DFT results

Formula, System, Method, Remark, Change in adsorption energy from the clean surface (positive if weaker) [eV]
atomic H adsorbed on Ni-terminated δ-Ni2Si(100) (axes b < a < c) precovered with 1.9 (EtCp) per nm², simulation cell of 1.57 nm² in the surface plane, rev-vdW-DF2, this method missed its lab check on clean surfaces; the clean surface's cell may differ in width, 0.14
N2 adsorbed on Rh(111) precovered with 7.0 Cl per nm², 1.01 nm² cell, r²SCAN+rVV10//rev-vdW-DF2, the same calculation in rev-vdW-DF2 missed its lab check on clean surfaces; the slab's lower magnetic state isn't used; it binds differently on the clean surface, 0.64
adsorbed MoO2Br2 on Mo(110) with preadsorbed NH at 10.7 per nm², simulation cell of 1.12 nm² in the surface plane, optB88-vdW//rev-vdW-DF2, "the same calculation in rev-vdW-DF2 missed its lab check on clean surfaces; the layer rearranges into a higher form than its reference, and a lower one may exist; it may split as it lands", 2.49
Al(CH3CH(CH2)CH3)3 adsorbed on Al/Ni-terminated NiAl(110) precovered with 7.3 CO per nm², simulation cell of 1.64 nm² in the surface plane, RPBE//rev-vdW-DF2, the same calculation in rev-vdW-DF2 missed its lab check on clean surfaces; it may split as it lands; an adsorbed state may be short-lived; it binds differently on the clean surface, 0.45
RuCl2(CO) adsorbed on Ru(0001) already carrying 5.9 N adatoms per square nanometre, simulation cell of 1.02 nm² in the surface plane, r²SCAN+rVV10//rev-vdW-DF2, "the same calculation in rev-vdW-DF2 missed its lab check on clean surfaces; the layer rearranges into a higher form than its reference, and a lower one may exist; an adsorbed state may be short-lived", 1.12
Ni(CH2CHCH2)Cp adsorbed on Ni/Si-terminated NiSi(111) precovered with 13.0 Si per nm², simulation cell of 1.16 nm² in the surface plane, RPBE//rev-vdW-DF2, the same calculation in rev-vdW-DF2 missed its lab check on clean surfaces; it binds differently on the clean surface, 0.92
"Al(C2H5)3(ads) on (Al,Sc)-terminated Al3Sc(111) with Cl preadsorbed at 6.9 nm⁻²", simulation cell of 1.16 nm² in the surface plane, r²SCAN+rVV10//rev-vdW-DF2, the same calculation in rev-vdW-DF2 missed its lab check on clean surfaces; it binds differently on the clean surface, 0.64
"RhCl(CO)2(ads) on (Al,Rh)-terminated RhAl(110) with H preadsorbed at 11.9 nm⁻²", simulation cell of 1.01 nm² in the surface plane, r²SCAN+rVV10//rev-vdW-DF2, the same calculation in rev-vdW-DF2 missed its lab check on clean surfaces; an adsorbed state may be short-lived; it may split as it lands, 0.46
CH2CH adsorbed on Ir(111) precovered with 3.9 CH3C per nm², 1.03 nm² cell, rev-vdW-DF2, this method missed its lab check on clean surfaces; an adsorbed state may be short-lived, 0.24
Al(CH3)3 adsorbed on Al-terminated θ-CuAl2(001) precovered with 1.6 hfac per nm², "1.83 nm² cell, hfac: hexafluoroacetylacetonate", r²SCAN+rVV10//rev-vdW-DF2, the same calculation in rev-vdW-DF2 missed its lab check on clean surfaces; the surface itself rearranges; the clean surface's cell may differ in width, 0.00
SiH2Cl adsorbed on Si-terminated CoSi2(111) precovered with 4.0 (Cp) per nm², 1.49 nm² cell, r²SCAN+rVV10//rev-vdW-DF2, the same calculation in rev-vdW-DF2 missed its lab check on clean surfaces; the surface itself rearranges; the clean surface's cell may differ in width, 0.53
Si3H8 adsorbed on Si-terminated TaSi2(10-12) precovered with 9.2 Cl per nm², 1.53 nm² cell, r²SCAN+rVV10//rev-vdW-DF2, the same calculation in rev-vdW-DF2 missed its lab check on clean surfaces; the surface itself rearranges; it may split as it lands; an adsorbed state may be short-lived; may include a further rebuilding of the surface; the layer is metastable; it binds differently on the clean surface, 0.84
Si2H6 adsorbate on a tetragonal MoSi2(112) slab with Si termination and a pre-existing O adlayer of 12.1 atoms nm⁻², simulation cell of 1.24 nm² in the surface plane, rev-vdW-DF2, this method missed its lab check on clean surfaces; the surface itself rearranges; the layer has a lower arrangement that the search missed; may include a further rebuilding of the surface; it binds differently on the clean surface, -0.23